DFT results

formula; symmetry; system; functional; remark; result
Pd2NiPtGe2; P-4m2; -; MACE-MPA-0 (machine-learned potential); -; formation energy -0.46 eV/atom
GaSCl; Amm2; (001) biaxial strain, ε = +1.5%; HSE06+D3; -; "theoretical smallest direct gap 4.321 eV; hole mass (harmonic mean over directions) 2.042 m_e; energy relative to the unstrained cell 1.782 meV/atom; mean in-plane stress, positive in tension 0.951 GPa"
S; C2/c; at 8 GPa; HSE06+D3; -; "longest distance from S to its first shell of neighbours 2.048 Å; change in volume -31.69 %"
GaCoFeV; F-43m; +1.6% strain along the [001] axis, no transverse cell relaxation; WC; -; "density of states within about 0.2 eV of the Fermi level 0.799 states/eV per atom; mean Fermi velocity 1.469 10⁵ m/s; spin polarisation near the Fermi level 83.24 %; largest spin moment on one atom 0.560 μB"
GaCuZr; P63/mmc; -; OFR2; -; formation energy -0.47 eV/atom
scheelite-type LuVO4; I41/a; +2.4% uniaxial strain along [100], other dimensions held; PBEsol; -; mean electron effective mass 2.07 m_e
MnRuLaSi2; C2; -; r2SCAN; -; theoretical band gap 0.00 eV
AlFe2BiO6; P4/mmm; -; r2SCAN+SOC; -; "density of states within about 0.2 eV of the Fermi level 0.319 states/eV per atom; largest spin moment on one atom 3.392 μB; largest orbital moment on one atom, in size 0.031 μB"
ordered YGa2Sc0.5Al0.5N4; Amm2; -2% strain applied along the [001] axis; r2SCAN; -; median energy of the optical transitions 6.445 eV
ordered Mg0.5Cd0.5SiAs2; I-4; -; r2SCAN; -; "lattice constant a 5.912 Å; lattice constant c 10.82 Å; density 4.324 g/cm³; mean distance to the nearest neighbour 2.430 Å"
ordered PbHf0.5Zr0.5O3; Fm-3m; -; rSCAN; -; theoretical smallest direct gap 2.889 eV
CuPt7; Fm-3m; -; PBEsol; -; formation energy -0.08 eV/atom
ZnNa2Br2I2; P1; -; HSE06; -; formation energy -1.30 eV/atom
CuSc6TeSe; P-62m; -; HSE06; doubtful: it includes the strain energy of another functional's geometry; formation energy -0.74 eV/atom
NbSe2Cl2; -; nanosheet, uniaxial strain εyy = +2%, y in-plane and ⊥ shortest lattice vector; HSE12; -; "theoretical smallest direct gap 2.403 eV; hole mass (harmonic mean over directions) 9.166 m_e"
W2MoSe6; P-6m2; -0.75% biaxial strain in the (0001) plane; PET-MAD-S 1.6+D3(BJ) (machine-learned potential); -; volume 20.9 Å³/atom